{"compound": "Ba3HfZr2O9", "space_group": "Cmmm", "method": "SevenNet-l3i5 (machine-learned potential)", "bulk elastic modulus [GPa]": 151}
{"compound": "ScHfCo2", "space_group": "Pm-3m", "method": "PET-OMat-S (machine-learned potential)", "bulk elastic modulus [GPa]": 125}